Simulation summary

formula  system  functional  remark  energy to replace one titanium atom with zinc using the elemental solids as reservoirs [eV]
Zn in place of one Ti atom 4.2 Å below the Si-terminated C49-TiSi2(021) surface  axes a < c < b  rev-vdW-DF2  this method missed its lab check on pure metals; the real surface would probably be partly covered by its own adatoms  4.01